1. CdMnS2 (R-3m): PBE net magnetic moment 0.00 μB/atom